## F adatom on Al/Ru-terminated RuAl(110)
detailed balance with unit sticking on optB88-vdW//rev-vdW-DF2 results
remark: the same calculation in rev-vdW-DF2 missed its lab check on binding energies
log10 of the desorption rate constant in s⁻¹ (200 °C): -36.2
log10 of the desorption rate constant in s⁻¹ (300 °C): -27.4
log10 of the desorption rate constant in s⁻¹ (400 °C): -21.2

## SiF4 adsorbed on Si-terminated HfSi(210) (axes b < c < a)
detailed balance with unit sticking on optB88-vdW//rev-vdW-DF2 results
remark: the same calculation in rev-vdW-DF2 missed its lab check on binding energies
log10 of the desorption rate constant in s⁻¹ (200 °C): 10.9
log10 of the desorption rate constant in s⁻¹ (300 °C): 11.5
log10 of the desorption rate constant in s⁻¹ (400 °C): 11.9

## CHCCCH/Ir(100)
detailed balance with unit sticking on r2SCAN+rVV10//rev-vdW-DF2 results
remark: the same calculation in rev-vdW-DF2 missed its lab check on binding energies
log10 of the desorption rate constant in s⁻¹ (200 °C): -42.1
log10 of the desorption rate constant in s⁻¹ (300 °C): -31.5
log10 of the desorption rate constant in s⁻¹ (400 °C): -24.1

## SiH₂F₂ adsorbed on the (110) facet of Mo₅Si₃ with Si as the terminating layer
detailed balance with unit sticking on rev-vdW-DF2 results
remark: this method missed its lab check on binding energies
log10 of the desorption rate constant in s⁻¹ (200 °C): 4.3
log10 of the desorption rate constant in s⁻¹ (300 °C): 6.5
log10 of the desorption rate constant in s⁻¹ (400 °C): 7.9

## CH₃CH(CH₃)NCHCH₃ adsorbed on the (10-11) facet of Ni₂Al₃ with Al as the terminating layer
detailed balance with unit sticking on RPBE//rev-vdW-DF2 results
remark: the same calculation in rev-vdW-DF2 missed its lab check on binding energies
log10 of the desorption rate constant in s⁻¹ (200 °C): 8.1
log10 of the desorption rate constant in s⁻¹ (300 °C): 10.0
log10 of the desorption rate constant in s⁻¹ (400 °C): 11.2

## Al(CH₃)₂F adsorbed on Al-terminated D023-ZrAl₃(110)
detailed balance with unit sticking on rev-vdW-DF2 results
remark: this method missed its lab check on binding energies; some starts fell apart, so it may be short-lived
log10 of the desorption rate constant in s⁻¹ (200 °C): 2.6
log10 of the desorption rate constant in s⁻¹ (300 °C): 5.3
log10 of the desorption rate constant in s⁻¹ (400 °C): 7.1

## CH₃NCH₂ adsorbed on the (100) facet of NiAl with Al as the terminating layer
detailed balance with unit sticking on optB88-vdW//rev-vdW-DF2 results
remark: the same calculation in rev-vdW-DF2 missed its lab check on binding energies
log10 of the desorption rate constant in s⁻¹ (200 °C): -10.8
log10 of the desorption rate constant in s⁻¹ (300 °C): -5.8
log10 of the desorption rate constant in s⁻¹ (400 °C): -2.3

## Rh(C5H7O2)(CO)₂ adsorbed on rhodium (100), acac: acetylacetonate
detailed balance with unit sticking on optB88-vdW//rev-vdW-DF2 results
remark: the same calculation in rev-vdW-DF2 missed its lab check on binding energies
log10 of the desorption rate constant in s⁻¹ (200 °C): -22.8
log10 of the desorption rate constant in s⁻¹ (300 °C): -15.3
log10 of the desorption rate constant in s⁻¹ (400 °C): -10.1